First-principles data

an isolated pair of neutral Cl and I atoms, lowest electronic state found, relative to the separate atoms by scalar-relativistic Hartree-Fock (remark: not checked against measurements) → potential energy of interaction with the atoms 0.6 Å apart 968.7 eV, potential energy of interaction with the atoms 0.7 Å apart 583.1 eV, potential energy of interaction with the atoms 0.8 Å apart 369.7 eV, potential energy of interaction with the atoms 0.9 Å apart 247.1 eV, potential energy of interaction with the atoms 1 Å apart 168.4 eV, potential energy of interaction with the atoms 1.1 Å apart 115.8 eV
ZnO (wurtzite), Li content 4.17% and Sc content 4.17% of cation sites, fully relaxed Zn44Li2Sc2O48 supercell, one special quasi-random structure by DFT (LDA) (remark: the same calculation in r2SCAN+rVV10 missed its lab check) → basal-plane high-frequency permittivity ε_∞,11, 3 ∥ c 4.72, extraordinary component of the high-frequency dielectric tensor, E ∥ c 4.80
an extra Ba atom in organosilicate glass (SiCOH) with two methyl groups to three Si, charge 0, mean over cells' lowest sites by HSE06 on r²SCAN geometries (remark: not checked against measurements; the glass is a bond-switching model) → solution energy referenced to the isolated Ba atom -1.49 eV
excess Zn atom in non-crystalline Al3O3N, averaged over the lowest-energy site in each cell by HSE06 on r²SCAN geometries (remark: not checked against measurements; a learned potential made the glass) → (2+/0) transition level above the valence band 3.07 eV
Cu(111) (clean surface), methoxo(methyl)bis(methylcyclopentadienyl)hafnium adsorbed on a full inhibitor layer of acetic acid (bound by AcOH → C2H3O2* + ½ H2; 6.7 per nm²), less one molecule per cell,, simulation cell cross-section 1.48 nm² by optB88-vdW//r²SCAN+rVV10 (remark: not checked against measurements; the inhibitors move aside, over an unknown barrier) → adsorption energy of the intact molecule, negative when bound -0.89 eV
gas-phase abstraction reaction of MoO2Cl2 with CH3 to give MoO2Cl and CH3Cl by PW6B95-D3(BJ)//ωB97X-D3(BJ) (remark: the same calculation in ωB97M-V missed its lab check on transition metals' reaction enthalpies) → ΔH of reaction at 298 K 55.0 kJ mol⁻¹
an isolated pair of neutral Ir and Pb atoms, lowest electronic state found, spin-unrestricted by scalar-relativistic r²SCAN → net number of unpaired spins at a separation of 0.5 Å 1, net number of unpaired spins at a separation of 0.6 Å 1, net number of unpaired spins at a separation of 0.7 Å 1, net number of unpaired spins at a separation of 0.8 Å 1, net number of unpaired spins at a separation of 0.9 Å 1, net number of unpaired spins at a separation of 1 Å 1
Rh(CH2CHCH2)3* + H* → Rh(CH2CHCH2)2* + CH3CHCH2* on RhAl(110) (Al/Rh termination) by harmonic transition-state theory on r²SCAN+rVV10//rev-vdW-DF2 (remark: the same calculation in rev-vdW-DF2 missed its lab check on barriers; the saddle is only one stage's, and another may be higher; DFT didn't follow the whole path) → log10 k_fwd (s⁻¹ per site, unit coverages) at 200 °C 2.4, log10 k_fwd (s⁻¹ per site, unit coverages) at 300 °C 4.3, log10 k_fwd (s⁻¹ per site, unit coverages) at 400 °C 5.7, log₁₀(k_−1/s⁻¹), reverse step, per site with θ = 1 for each reacting adsorbate, T = 300 °C -16.2
amorphous In-Ga-Zn oxide (In:Ga:Zn = 10:1:1), In atom (bonded to 6 O; to 7 O without the defect; 2.60 Å from the defect) at an O vacancy (charge 0; the missing O was bonded to 4 In; nearest metals In at 1.7 Å, In at 2.3 Å, In at 2.6 Å, In at 2.7 Å and Ga at 3.4 Å) by DFT (r2SCAN) (remark: such values missed their lab check, which had only other elements; a learned potential made the glass; it may ionize in a larger cell) → ¹¹⁵In nuclear quadrupole coupling constant (C_Q) -148 MHz, quadrupolar asymmetry 0.61
aqueous oxidation of the Si-Si bond of SiH2-SiH2 in the ring SiH2(SiH2)3 (a cluster model of amorphous silicon) by H2O2, 3 additional explicit water molecules, 1 M etchant, single-step oxidation by ωB97M-V/C-PCM//B3LYP-D4 (remark: this method missed its lab check) → ΔG‡ at 25 °C (maximum rise in G from the reactants or any prior minimum) 125.0 kJ mol⁻¹, log10(k_Eyring/s⁻¹) per bond at 25 °C with 1 mol/L etchant -9.1
monoclinic HfO2 [P21/c], interstitial Fe, charge +3, spin 3/2, about Ci symmetry, nucleus: O with 3 Hf at 2.07 to 2.08 Å, 3.63 Å from the atom with the most spin, mean of 2 alike by DD-PBE0 on HSE06 geometries → isotropic part of the ¹⁷O hyperfine tensor -0.51 MHz, anisotropic ¹⁷O hyperfine coupling constant b (A∥ = a + 2b) -0.44 MHz, spin-up minus spin-down electron count in the atom's Voronoi cell 0.003 electrons
[Fe(NO3)(OH)(H2O)4]+ (solvent: water), octahedral, sextet, ligand bound by 1 O; ligand, in any protonation state: nitrate by B3LYP-D4/C-PCM with no outer waters (remark: a structure keeps a stray imaginary mode) → Fe–O(ligand) distance 2.067 angstrom, r(Fe-OH) 1.826 angstrom, shortest Fe–O(water) distance 2.106 angstrom, d_max(Fe–OH2) 2.123 angstrom
C2H2(a) → CHC(a) + H(a) on HfN(100)-Hf/N by rev-vdW-DF2 (remark: this method missed its lab check; the program warned about an electronic state) → activation energy from the adsorbed reactant 0.92 eV
an isolated pair of neutral S and Pb atoms, lowest electronic state found, relative to the separate atoms by scalar-relativistic ωB97M-V (remark: not checked against measurements) → potential energy of interaction with the atoms 0.7 Å apart 644.8 eV, potential energy of interaction with the atoms 0.8 Å apart 391.2 eV, potential energy of interaction with the atoms 0.9 Å apart 242.5 eV
AlRe2 [I4/mmm], Al self-interstitial (Al_i), non-split, open-site interstitial, lowest E_f of those found by DFT (r2SCAN) → ΔV_rel, 96-site supercell 20.7 Å^3
alpha-quartz silicon(IV) oxide, pair made of F at the O position and a missing O atom (F_O–v_O), charge 0, C1 symmetry, local vibrational mode: the only one, mainly a stretch of Si-F, in a phonon gap by DFT (r2SCAN) (remark: may lie within the host's longitudinal optical band) → KE(defect F)/KE(mode) 0.47, kinetic energy distribution (KED) fraction for one silicon atom 1.59 Å from the defect's fluorine 0.44, vibration angle of the defect's F atom with respect to the c-axis 42 deg